Simulation summary

When ordered Sc2Te0.75Se0.25 [Amm2, No. 38] is calculated with rMS-RPBEl (remark: doubtful: it includes the strain energy of another functional's geometry), the energy of mixing from Sc2Te and Sc2Se in the I4/mmm structure is 12.32 meV/atom.